## pristine p(2×2)-reconstructed Si(100) with buckled dimers, N atom (bonded to 2 C and Ti; one of 2 alike) of intact adsorbed Ti(NMe2)4, adsorbed at a surface density of 0.85 × 10¹⁴ per cm²
PBEsol ΔSCF on r2SCAN+rVV10 geometries results
remark: not checked against measurements; partly dissociated, with a bond stretched by over 18%
N 1s binding energy shift relative to N bonded to 2 C and Ti in gas-phase TDMAT: 0.20 eV

## the reaction COOH* → CO* + OH* on Mo/N-terminated β-Mo2N(001)
r2SCAN+rVV10//rev-vdW-DF2 results
remark: not checked against measurements
ΔE_rxn (species adsorbed separately): -0.62 eV

## complexation equilibrium [Cu(H2O)6]²⁺ + H2P2O7²⁻ ⇌ [Cu(H2P2O7)(H2O)5] + H2O in water, ligand, in any protonation state: pyrophosphate
ωB97M-V/SMD//B3LYP-D4 with no outer waters results
remark: this method missed its lab check; the method's mean absolute error on like measurements is 8.1 log units
base-10 logarithm of the binding constant K at 25 °C: 12.1
ΔrG⦵(25 °C): -69.3 kJ mol⁻¹

## α-Pt2Si, r2SCAN-optimized geometry
r2SCAN with spin–orbit coupling results
⟨vF⟩: 11.0 ×10⁵ m/s

## Ge–Ge oxidation by H2O2(aq) in the GeHF2-GeH3 cluster model of Ge, 3 more waters included explicitly, 1 mol dm⁻³ etchant, oxidation proceeds stepwise
LC-ωPBE-D3(BJ)/SMD//B3LYP-D4 results
remark: this method missed its lab check; ωB97M-V's barriers for Ge and SiGe are far above those from measured etch rates
Gibbs energy of activation at 25 °C taken as the largest increase from the reactants or any preceding minimum: 140.4 kJ mol⁻¹
log10 of the per-bond transition state theory rate in s⁻¹ at 25 °C in 1 M etchant: -11.8

## clean TiN(100), WCl5 adsorbed on a full inhibitor layer of bis(dimethylamino)dimethylsilane (bound by SiMe2(NMe2)2 → SiC4H12N* + C2H6N*; 1.1 per nm²), less one molecule per cell,, A = 1.78 nm², P = 10 Pa
transition-state theory on r2SCAN+rVV10 results
remark: not checked against measurements; its electronic state is in doubt; with estimated vibrations
log10 of the fractional coverage of physisorbed or chemisorbed intact molecules in equilibrium with the gas at 400 °C, not counting reactions: 0.0

## gaseous Mn(MeCp)(CO)2, name: dicarbonyl(methylcyclopentadienyl)manganese
ωB97M-V without VV10//ωB97X-D3(BJ) results
remark: not checked against measurements; a ground state's spin is unsure
rotationally averaged electronic polarisability in the static limit: 19.0 Å3

## clean RuAl(110), Si atom (bonded to 4 O, and to Ru of the surface) of intact adsorbed Si(OEt)4, adsorbed at a surface density of 1.00 × 10¹⁴ per cm²
PBEsol ΔSCF on r2SCAN+rVV10 geometries results
remark: not checked against measurements; at best metastable, as a reacted form is lower
core-level Si 2p3/2 binding-energy shift (relative to Si bonded to 4 O in gaseous Si(OEt)4, after adding the adsorbate-free surface's work function): -1.35 eV

## the reaction C2H5* → C2H4* + H* on Ir(211)
harmonic transition-state theory on rev-vdW-DF2 results
remark: this method missed its lab check on barriers
log₁₀ of the forward rate constant kf (s⁻¹) at 200 °C: 10.4
log₁₀ of the forward rate constant kf (s⁻¹) at 300 °C: 10.9
log₁₀ of the forward rate constant kf (s⁻¹) at 400 °C: 11.3
log10(k_rev/s⁻¹) at 300 °C, per site at unit coverages: 4.3

## a-Si3N4 with 4.3 NH2/nm² and 4.3 NH/nm², surface N atom (bonded to H and 2 Si, and to In of the adsorbate; 0.8 Å below the adsorbate-free surface's top heavy atom) beside reacted InMe3 (split into C2H6In (on N) and CH3 (on Si)), adsorbed at a surface density of 0.86 × 10¹⁴ per cm²
r2SCAN ΔSCF on r2SCAN+rVV10 geometries results
remark: its lab check passed, but had no case like this; one small patch, and a learned potential made the glass; the surface is metastable, as it has a lower form; other products may be lower
N 1s core-level binding energy (CLBE, from the surface's pre-adsorption vacuum level, aligned to one measured peak): 402.21 eV
N 1s chemical shift referenced to the substrate's own N 1s line: 1.19 eV
initial-state term of ΔEB(N 1s) relative to the substrate line: 1.12 eV
final-state (screening) contribution to the N 1s binding energy shift from the substrate line: 0.07 eV

## W native oxide, modeled as a-WO3 with 4.1 OH/nm², reaction O-H* + Ru(EtCp)2 → O-Ru(EtCp)* + EtCpH (Ru(EtCp)2 = bis(ethylcyclopentadienyl)ruthenium) at a full inhibitor layer of trimethoxy(propyl)silane (bound by Si(nPr)(OMe)3 + H* → SiC5H13O2* + CH4O; 2.0 per nm²), A = 1.46 nm², P = 10 Pa
transition-state theory on rev-vdW-DF2//r2SCAN+rVV10 results
remark: not checked against measurements; a surface atom is drawn up, over an unknown barrier; no saddle was found; one patch of a glass that a learned potential made; the products lie above the transition state; with estimated vibrations
log10 of the reaction probability at 250 °C: -30.4

## β-Ga2O3 [C2/m], N on O's site, on the O site with 4 Ga neighbours at a mean 2.01 Å, net spin 1 μB at charge 0 and 0 μB at charge -1, in a metastable form at charge 0
r²SCAN results
ΔQ in the one-dimensional configuration coordinate diagram (0/-1): 2.77 amu^½ Å
ΔR_max between charge states 0 and -1: 0.20 angstrom

## Σ13 (320)[001] symmetric tilt grain boundary in rock-salt TiC
r²SCAN results
minimum C-C internuclear distance: 1.45 angstrom
smallest distance between an carbon atom and any titanium atom: 1.99 angstrom
minimum Ti-Ti internuclear distance: 2.53 angstrom

## (CH3)3CNH2 surface species on a TaSi2(10-12) slab with silicon termination
detailed balance with unit sticking on r2SCAN+rVV10//rev-vdW-DF2 results
remark: the same calculation in rev-vdW-DF2 missed its lab check on binding energies
log10 of the desorption rate constant in s⁻¹ at 200 °C: 4.8
log10 of the desorption rate constant in s⁻¹ at 300 °C: 6.9
log10 of the desorption rate constant in s⁻¹ at 400 °C: 8.4

## single Mo adatom at an Co-substituted close-packed step of Mo(110), with every second edge atom replaced by Co
r2SCAN+rVV10 results
remark: the added element's arrangement is assumed
total-energy difference, adatom at the base of the step minus adatom on the terrace: -0.613 eV

## adsorbed Ir4 cluster on an α-cristobalite SiO2(101) slab with areal densities of 2.4 nm⁻² for OSi(CH3)3 and 2.4 nm⁻² for OH, lowest-energy structure lying parallel to the surface
r2SCAN+rVV10 results
remark: may include a change of the surface itself; an atom lies within the surface; the flat form isn't level
min. d(Ir–Ir), intracluster: 2.38 angstrom
distance to the nearest surface H atom: 1.98 angstrom
sum of the Bader charges of the cluster atoms: -0.10 e
ms of the cluster (Hirshfeld, net): 1.8 μ_B
cluster/support interaction energy with the isolated cluster kept at its adsorbed geometry (positive for attraction): 3.34 eV

## outward C diffusion at W(110), 1.8 C atoms/nm², from the lowest-energy site at a depth of 2.15–4.3 Å to the lowest-energy site within 2.15 Å below the surface
rev-vdW-DF2 + harmonic transition-state theory results
decadic logarithm of the 200 °C rate coefficient in s⁻¹: -5.1
decadic logarithm of the 300 °C rate coefficient in s⁻¹: -1.9
decadic logarithm of the 400 °C rate coefficient in s⁻¹: 0.3

## wurtzite GaN [P63mc], Fe on Ga's site, charge 0, spin 5/2, about C3v symmetry, nucleus: N with 3 Ga at 1.94 to 1.95 Å and 1 Fe at 1.96 Å, 1.96 Å from the atom with the most spin, mean of 3 alike
r2SCAN on HSE06 geometries results
remark: in a test radical the isotropic part was over 25% off the all-electron value
a_iso(¹⁴N): 6.00 MHz
b(¹⁴N) in A∥ = a + 2b: 1.05 MHz

## substitutional Ti on an In site near the amorphous Al2O3/amorphous In3GaZn2O8 interface, depth in a-In3GaZn2O8 = 2.3 Å, relative to interface 1
TASK results
remark: one site in one model; shallow levels aren't counted
Fermi-level-independent charge state in the band gap of amorphous In3GaZn2O8: 1 e

## aluminum substituted on the hafnium site at the 180° domain wall on (010) in ferroelectric Pca2_1 HfO2, tetragonal order parameter of equal sign on both sides, polar layers in registry, charge q = -1, defect at (0, 0, 0) referred to the nonpolar parent cell, 53 Å² of wall per defect, wall moves by O shifting within its tetrahedral cation cage
r2SCAN on r2SCAN+rVV10 geometries results
remark: not checked against measurements
pristine-wall migration barrier for the same area of wall: 0.282 eV

## SiBr3Cl adsorbed on Si-terminated ZrSi2(021) (axes c < a < b)
optB88-vdW//rev-vdW-DF2 results
remark: the same calculation in rev-vdW-DF2 missed its lab check on binding energies
adsorption Gibbs free energy ΔG_ads(T, p) at T = 200 °C and p = 10 Pa, harmonic approximation: 0.71 eV
adsorption Gibbs free energy ΔG_ads(T, p) at T = 300 °C and p = 10 Pa, harmonic approximation: 0.97 eV
adsorption Gibbs free energy ΔG_ads(T, p) at T = 400 °C and p = 10 Pa, harmonic approximation: 1.22 eV

## gaseous MnBr(CO), name: bromo(carbonyl)manganese
ωB97X-D3(BJ) results
q_Hirshfeld(Mn): 0.38 e
q_Hirshfeld(Br): -0.30 e
charge on the carbonyl ligand from Hirshfeld population analysis: -0.08 e
Hirshfeld atomic spin population of manganese: 4.19
Hirshfeld atomic spin population of bromine: 0.08
sum of Hirshfeld spin populations on C and O of the carbonyl ligand: -0.27

## amorphous In-Zn oxide (In:Zn = 5:1), O atom (bonded to 4 In at 2.11 to 2.26 Å), defect-free, quenched sample 2
HSE06 on r2SCAN geometries results
remark: such values missed their lab check; a learned potential made the glass; the sign means little, as η is near 1
electric quadrupole coupling constant C_Q of the O-17 nucleus: -2.45 MHz

## CHNH* → HCN* + H* on Si/Ti-terminated Ti5Si3(0001)
optB88-vdW//rev-vdW-DF2 results
remark: the same calculation in rev-vdW-DF2 missed its lab check; the program warned about an electronic state
forward activation barrier from the adsorbed reactant: 0.80 eV

## calcium-doped HfO2 in the polar Pca2_1 phase, Ca on 3.12% of cation sites with compensating V_O on 1.56% of O sites, (111) film, biaxial strain ε = +3%, one quasi-random cation arrangement in a Hf31CaO63 cell
PBEsol results
remark: not checked against measurements
⟨ε^S⟩, static relative permittivity: 27.7
out-of-plane static relative permittivity of the film, strain-clamped: 26.2
ε∞ (mean): 5.05
εa at fixed strain (static, long axis): 22.3
strain-clamped static dielectric constant εbb: 29.9
static dielectric constant parallel to the polarization axis c at constant strain: 30.8

## clean NiAl(110), surface Al atom (bonded to 6 Ni and Al, and to N of the adsorbate; 0.3 Å above the adsorbate-free surface's top heavy atom; one of 2 alike) beside intact adsorbed Sn(NMe2)4, adsorbed at a surface density of 1.08 × 10¹⁴ per cm²
PBEsol ΔSCF on r2SCAN+rVV10 geometries results
remark: its lab check passed, but had no case like this; partly dissociated, with a bond stretched by over 18%
Al 2p3/2 chemical shift referenced to the substrate's own Al 2p3/2 line: 0.21 eV

## the gas-phase protolysis SiF4 + N2H4 → SiF3NHNH2 + HF
CCSD(T)//ωB97X-D3(BJ) results
remark: the same calculation in ωB97M-V missed its lab check on activation energies
enthalpy of activation at 298 K (singlet pathway, from separated reactants): 114.4 kJ mol⁻¹

## gas-phase reaction Ta(NEt)I3 → Ta(NEt)I2 + I
a collision-limit estimate on r2SCAN-D4//PBE0-D3(BJ) results
remark: not checked against measurements
upper limit of log10 k∞ (k∞ in s⁻¹) at 200 °C: -18.7
upper limit of log10 k∞ (k∞ in s⁻¹) at 300 °C: -12.3
upper limit of log10 k∞ (k∞ in s⁻¹) at 400 °C: -7.8

## gas-phase dissociation Mg(NMe2) → Mg + NMe2
PBE0-D3(BJ)//ωB97X-D3(BJ) results
remark: not checked against measurements
bond dissociation energy at 0 K: 1.24 eV

## the aqueous cleavage of the Si-O bond of Si(OSiH3)2(OH)-OSiH3 (a cluster model of SiO2) by NH3, 3 further explicit waters, etchant at 1 mol/L, an alternative to the lowest path found, associative path
ωB97M-V/C-PCM//B3LYP-D4 results
remark: this method missed its lab check
Gibbs energy of activation at 25 °C taken as the largest increase from the reactants or any preceding minimum: 125.1 kJ mol⁻¹

## amorphous In-Ga oxide (In:Ga = 3:1), In atom (bonded to 6 O; 2.79 Å from the defect) at interstitial H (charge +1; as a hydroxyl; nearest metals In at 2.6 Å, In at 2.7 Å, In at 2.8 Å, Ga at 2.9 Å and In at 3.5 Å)
LAK on r2SCAN geometries results
remark: such values missed their lab check, which had only other elements; a learned potential made the glass
¹¹⁵In C_Q: -181 MHz

## amorphous In-Ga-Zn oxide (In:Ga:Zn = 5:1:6), Zn atom (bonded to 5 O; to 4 O without the defect; 3.63 Å from the defect) at an O vacancy holding one H (charge -1; as H on metal; the missing O was bonded to 2 In and 2 Zn; nearest metals In at 1.6 Å, In at 1.9 Å, In at 2.5 Å, Zn at 2.5 Å and Zn at 2.8 Å)
HSE06 on r2SCAN geometries results
remark: such values missed their lab check; a learned potential made the glass; it may ionize in a larger cell; metals trap two of the electrons, and in HSE06 such forms are almost never as stable as charge +1; includes a lasting rearrangement of the glass; the sign means little, as η is near 1
⁶⁷Zn NMR quadrupolar coupling parameter C_Q: -13.5 MHz